r2SCAN + T-matrix and Boltzmann transport gives a Ce<sub>Ga</sub> center in monoclinic gallia (octahedral Ga site, charge +1, no free-carrier scattering, 1e20 defects/cm³) (remark: this method missed its lab check on dopants that give free carriers; the longest shear waves are probably too slow) a mean phonon-defect scattering rate τ⁻¹ at 1 THz from the mass perturbation V<sub>M</sub> alone of 0.091 ns⁻¹.

optB88-vdW on rev-vdW-DF2 geometries gives an ordered monolayer of the phosphonic acid C6H2F5O3P (R-PO(OH)2 → RPO3H* + ½ H2, R = pentafluorophenyl) on pristine (111) facet of Al (3.63 molecules per nm², 2 per cell) (remark: not checked against measurements; a thicker slab binds a little more weakly) an energy of reaction per attached molecule starting from the unfunctionalised substrate and the gas (negative if downhill) of -3.19 eV.

r2SCAN+rVV10//rev-vdW-DF2 predicts that the reaction CH3CH2OH* → CH2CH2OH* + H* on Ir(111) precovered with 7.8 CO per nm² (1.03 nm² cell) (remark: the same calculation in rev-vdW-DF2 missed its lab check on clean surfaces' barriers; the barrier may be too high, as the path starts above the reactants' lowest state; the layer rearranges into a higher form than its reference, and a lower one may exist) has an energy of the activated complex relative to the reactant in the gas phase of 0.30 eV and a difference in gas-referenced transition-state energy between the covered and clean surfaces (covered − clean) of 0.75 eV.

harmonic transition-state theory on rev-vdW-DF2 predicts that the reaction Al(N(CH3)2)2(Cp)* → Al(N(CH3)2)(Cp)* + N(CH3)2* on Al/Cu-terminated θ-CuAl2(101) (remark: this method missed its lab check on barriers; the surface itself rearranges) has a log10 of the rate constant of the forward reaction in s⁻¹ at 200 °C of 9.7, a log10 of the rate constant of the forward reaction in s⁻¹ at 300 °C of 10.4 and a log10 of the rate constant of the forward reaction in s⁻¹ at 400 °C of 10.9.

HSE06+D3(BJ)//r2SCAN+rVV10 gives In_4 on clean β-Si<sub>3</sub>N<sub>4</sub>(0001) (unreacted with the surface) (remark: the same calculation in r2SCAN+rVV10 missed its lab check; the surface is metastable, as it has a lower form) an energy of the heaped or upright form relative to the flat-lying form of 0.87 eV.

HSE06 on r2SCAN geometries gives a Zn atom (neighbours O at 1.91, 1.95 and 2.08 Å; H at 1.71 Å; nearest metal Zn at 2.58 Å; 1.71 Å from the defect) at an O vacancy holding two H (charge 0; as two H on metals; the missing O was bonded to 4 Zn; nearest metals Zn at 1.8 Å, Zn at 2.1 Å, Zn at 2.4 Å, Zn at 2.8 Å and Ga at 3.4 Å) in In-Ga-Zn oxide (amorphous, 1:3:6 metal atomic ratio) (remark: such values missed their lab check; a learned potential made the glass) a ⁶⁷Zn NMR quadrupolar coupling parameter C_Q of -22.6 MHz and an EFG asymmetry parameter η of 0.59.

harmonic transition-state theory on optB88-vdW//rev-vdW-DF2 predicts that the reaction CO* → C* + O* on Al-terminated Ni<sub>2</sub>Al<sub>3</sub>(10-11) (remark: the same calculation in rev-vdW-DF2 missed its lab check on barriers) has a log10 of the rate constant of the forward reaction in s⁻¹ at 200 °C of 8.2, a log10 of the rate constant of the forward reaction in s⁻¹ at 300 °C of 9.0, a log10 of the rate constant of the forward reaction in s⁻¹ at 400 °C of 9.6, a common logarithm of the rate constant of the back reaction in s⁻¹ per site, at 300 °C and unit coverages of -13.1 and a log10 γ at 300 °C, γ = reaction probability per gas-surface collision of 0.0.

HSE06 (relaxed in HSE06) predicts that oxygen interstitial in a-In<sub>2</sub>O<sub>3</sub> (at a site where it rests at charge 0 as a peroxide ion, with O bonded to In at 2.20 Å, In at 2.49 Å, In at 2.58 Å, In at 2.65 Å, and O bonded to In at 2.21 Å, In at 2.27 Å, In at 2.31 Å) (remark: a learned potential made the glass; not checked against measurements, and a related check on crystals missed; the RPA puts such levels lower in energy; one site in one model) has a (2-/0) thermodynamic transition level below the conduction band edge of 0.56 eV.

rev-vdW-DF2 gives an ordered monolayer of the thiol C6HF5S (R-SH → RS* + ½ H2, R = pentafluorophenyl) on pristine (110) facet of Mo (remark: not checked against measurements; a small difference, which magnifies errors; at one density or more, a packing with broken molecules is lower, so the layer may not last) an energy change per molecule added on taking the packing density from 2.86 to 3.58 per nm² (negative if energy is released) of -3.2 eV.

BEEF-vdW + harmonic transition-state theory on rescaled rev-vdW-DF2 geometries and vibrations predicts that outward diffusion of F at the Ni/Si-terminated NiSi(111) surface (axes b < a < c, the most weakly bound atom of an adsorbed layer of 5.2 F atoms/nm² (4 per cell), with the others left on the surface, from its most stable site 2.15 to 4.3 Å deep to that up to 2.15 Å deep) (remark: not checked against measurements) has a log10 of the rate coefficient in 1/s at 200 °C of 3.8, a log10 of the rate coefficient in 1/s at 300 °C of 5.3 and a log10 of the rate coefficient in 1/s at 400 °C of 6.4.

LAK on r2SCAN geometries gives an O atom (bonded to 1 In, 1 Ga and 1 Zn; 3.63 Å from the defect) at an O vacancy holding one H (charge +1; as H on metal; the missing O was bonded to 1 In, 1 Ga and 2 Zn; nearest metals Zn at 1.9 Å, Zn at 1.9 Å, In at 2.2 Å, Ga at 2.5 Å and Ga at 3.6 Å) in amorphous In-Ga-Zn oxide (In:Ga:Zn = 1:4:1) (remark: such values missed their lab check; a learned potential made the glass) a ¹⁷O quadrupole coupling constant (C_Q) of 5.12 MHz.

ωB97M-V//r2SCAN+rVV10 gives the reaction O-H* + O-Zr(NMe2)3* → (O)2Zr(NMe2)2* + HNMe2 (later ligand exchange; following O-H* + Zr(NMe2)4 → O-Zr(NMe2)3* + HNMe2; the grafted Zr is bonded to two O of the surface) on hydroxylated monoclinic HfO<sub>2</sub>(-111) with 2.3 terminal and 2.3 bridging OH/nm² (1.31 nm² cell) (remark: r2SCAN+rVV10 missed its lab check on barriers; other bonds change too) an energy barrier of the reverse surface reaction, from adsorbed products of 0.88 eV.

ωB97M(2) with measured sublimation enthalpies gives the reaction RhCp(CO)2(g) + 11/8 O2(g) → Rh(s) + 3/4 CpH(g) + 5/4 CO2(g) + 2 CO(g) + 1/4 H2O(g) (remark: the same calculation in ωB97M-V missed its lab check) a ΔH<sub>rxn</sub>(298 K) of -4.95 eV.

r2SCAN-D4//ωB97X-D3(BJ) predicts that the gas-phase fragmentation GeH<sub>3</sub>(hmds) → GeH<sub>3</sub> + hmds (hmds: bis(trimethylsilyl)amido) (remark: not checked against measurements) has a D_0 of 3.48 eV.

transition-state theory with Eckart tunneling on PW6B95-D3(BJ)//ωB97X-D3(BJ) predicts that the gas-phase protolysis SiBr2(OCH3)2 + CH3OH → SiBr(OCH3)3 + HBr (remark: the same calculation in ωB97M-V missed its lab check on rates) has a base-10 logarithm of the limiting high-pressure rate constant k<sub>∞</sub> in cm³ molecule⁻¹ s⁻¹ at 100 °C of -21.7, a base-10 logarithm of the limiting high-pressure rate constant k<sub>∞</sub> in cm³ molecule⁻¹ s⁻¹ at 200 °C of -20.2, a base-10 logarithm of the limiting high-pressure rate constant k<sub>∞</sub> in cm³ molecule⁻¹ s⁻¹ at 300 °C of -19.3 and a base-10 logarithm of the limiting high-pressure rate constant k<sub>∞</sub> in cm³ molecule⁻¹ s⁻¹ at 400 °C of -18.6.

r2SCAN predicts that substitutional Zn on an Al site near the amorphous Al<sub>2</sub>O<sub>3</sub>/amorphous InGa<sub>3</sub>Zn<sub>2</sub>O<sub>8</sub> interface (0.2 Å into the amorphous InGa3Zn2O8 from interface 1, at a site bonded to 5 O) (remark: one site in one model; a metastable level in HSE06; the glass itself may hold the carrier; the same calculation in HSE06 missed its lab check) has a (0/-1) charge transition level above the VBM of amorphous InGa<sub>3</sub>Zn<sub>2</sub>O<sub>8</sub> of 0.18 eV.

HISS gives an O vacancy near the interface of amorphous SiO2 on rutile SnO2(101) (1.9 Å into the rutile SnO2 from interface 1, total charge 0, reaction: the O vacancy + H2 → 2 H on its cations) (remark: one path at one site in one model; the H2 is bound to the site; not checked against measurements) an E<sub>TS</sub> − E<sub>IS</sub> of 0.13 eV, an energy of the transition state relative to the final state of 1.73 eV and an energy of reaction (final minus initial state) of -1.60 eV.

PBEsol on rescaled r2SCAN geometries gives S migration by the interstitial mechanism in TiSi [Pnma] (remark: not checked against measurements) a migration energy E<sub>m</sub> along [010] excluding zero-point energy of 1.58 eV and an E<sub>m</sub> along [010] (incl. r2SCAN ZPE) of 1.57 eV.

rev-vdW-DF2 predicts that an ordered monolayer of the thiol C6H5F9S (R-SH → RS* + ½ H2, R = 1H,1H,2H,2H-perfluorohexyl) on clean NiAl(110) surface (2.89 molecules per nm², 1 per cell) (remark: this kind of calculation missed its lab check; such changes were mostly too negative) has a work-function modification Δϕ due to the coating of -0.11 eV.

r2SCAN-D4/SMD//B3LYP-D4 predicts that the aqueous oxidation of the Si-C bond of Si(OH)F2-CH2SiH3 (a cluster model of SiC or SiCO) by HO2⁻ (3 further explicit waters, etchant at 1 mol/L, multistep oxidation) (remark: this method missed its lab check; the change with temperature is unreliable; B3LYP-D4 and ωB97M-V disagree, so the saddle may be misplaced) has a log10 of the pseudo-first-order Eyring rate constant per bond in s⁻¹ at 80 °C and 1 mol/L etchant of 4.6.

PBEsol ΔSCF on HSE06 geometries gives a Ga atom (bonded to 1 O at 2.26 Å and 2 As at 2.58 to 2.65 Å; 0.0 Å from the defect's centre; 0.2 Å into the GaAs from the interface) at a Ga dangling bond (backed by two As and one O) (charge -1; 0.2 Å into the GaAs from the interface) in a stack of Ga-terminated GaAs(001) capped with Al<sub>2</sub>O<sub>3</sub> (remark: atoms' shifts narrowly missed their lab check; one small model of the interface; includes a wider rearrangement of the stack) a Ga 2p core-level shift relative to the mean binding energy inside defect-free GaAs of -0.72 eV, an initial-state component of the Ga 2p binding-energy shift, referenced to the average peak position inside the pristine GaAs of -1.20 eV and a screening part of ΔBE(Ga 2p) vs. avg. BE inside defect-free GaAs of 0.48 eV.

r2SCAN on HSE06 geometries gives Cu on La's site in hexagonal La2O3 [P-3m1] (charge +1, spin 1/2, about C1 symmetry, nucleus: La with 7 O at 2.29 to 2.70 Å, 2.68 Å from the atom with the most spin) (remark: a lower, rearranged state exists) a N↑ − N↓ in the atom's Voronoi cell of 0.011 electrons.

HSE06-D3(BJ)//r2SCAN+rVV10 with a ωB97M-V cluster correction gives the reaction H2O(g) → OH* + H* (dissociative adsorption) at the two atoms of one dimer (bare Ge and bare Ge) on otherwise chlorine-terminated Ge(001) 2x1 surface (2.56 nm² cell) (remark: r2SCAN+rVV10 missed its lab check on barriers) a forward reaction barrier from the adsorbed state of 1.41 eV, an energy of the transition state above the separated reactants of 0.22 eV and a ΔE‡_rev of 1.62 eV.

PBEsol gives the band of the twist of CH2 bonded to C and N (mixed with the wag of CH2 bonded to C and N; 3 modes per cell) at the reacting site after the step N-H* + Hf(NEtMe)4 → N-Hf(NEtMe)3* + HNEtMe on Si(100)-(2×1) with 0.5 ML NH<sub>2</sub> and 0.5 ML H (one of each on every dimer, NH<sub>2</sub> all on one side of the row) (1.2 nm² cell) (remark: not checked against measurements; the product may have lower forms) an IR intensity per cell from the dynamic dipole normal to the surface of 4.2 km/mol.